{"compound": "Mg2NbPd3 intermetallic", "space_group": "P4/mmm, tetragonal", "system": "(110) slab, 4.1 Å thin film", "method": "r2SCAN meta-GGA", "average nearest-neighbor distance ⟨d_NN⟩ [Å]": 2.686, "slab thickness d between the centres of the outermost atoms [Å]": 2.463, "shortest interatomic distance d_min [Å]": 2.650}
{"compound": "Ru2PtAl3 intermetallic", "system": "slab model of the (101) surface, film thickness ~11 Å, {310}-oriented with respect to the parent cubic axes, Ge in place of the outermost Al", "method": "DFT (PBEsol)", "average nearest-neighbor distance ⟨d_NN⟩ [Å]": 2.525, "z_max − z_min of the atomic positions [Å]": 10.32, "shortest interatomic distance between a substituted site and the remainder of the film [Å]": 2.507}
{"compound": "RuNiCuAl2", "space_group": "I4mm", "system": "(100) surface, 5.9 Å film", "method": "r2SCAN meta-GGA", "average nearest-neighbor distance ⟨d_NN⟩ [Å]": 2.443, "slab thickness d between the centres of the outermost atoms [Å]": 4.478, "shortest interatomic distance d_min [Å]": 2.360}
{"compound": "hafnium zirconium titanium telluride Hf2ZrTiTe8", "space_group": "C2/m, monoclinic", "system": "two-dimensional crystal, 2-layer-thick film", "method": "r2SCAN+D3(BJ)", "average nearest-neighbor distance ⟨d_NN⟩ [Å]": 2.842, "z_max − z_min of the atomic positions [Å]": 10.33, "mean interlayer spacing ⟨d⟩ [Å]": 6.744}
{"compound": "MgCd2STe2", "space_group": "Cm", "system": "(010) surface, 11.0 Å film", "method": "HSE06 hybrid DFT", "average nearest-neighbor distance ⟨d_NN⟩ [Å]": 2.574, "slab thickness d between the centres of the outermost atoms [Å]": 9.523, "shortest interatomic distance d_min [Å]": 2.365}
{"compound": "Cr3Mn4", "space_group": "I4/mmm", "system": "(001) surface, 9.7 Å film", "method": "r2SCAN meta-GGA", "average nearest-neighbor distance ⟨d_NN⟩ [Å]": 2.322, "slab thickness d between the centres of the outermost atoms [Å]": 8.067, "shortest interatomic distance d_min [Å]": 2.272}
{"compound": "Ba2Ag2CoO2Se2", "space_group": "I4/mmm", "system": "(100) surface, 8.1 Å film", "method": "DFT (PBEsol)", "average nearest-neighbor distance ⟨d_NN⟩ [Å]": 2.354, "slab thickness d between the centres of the outermost atoms [Å]": 6.773, "shortest interatomic distance d_min [Å]": 1.809}
{"compound": "MoPt intermetallic", "space_group": "P4/mmm, tetragonal", "system": "(101) slab, 4.5 Å thin film", "method": "r2SCAN meta-GGA", "average nearest-neighbor distance ⟨d_NN⟩ [Å]": 2.607, "slab thickness d between the centres of the outermost atoms [Å]": 2.350, "shortest interatomic distance d_min [Å]": 2.563}